Within HISS, Ag5H4F (R-3m) (on the lattice of Na5H4F) is found to have a theoretical Eg of 1.78 eV.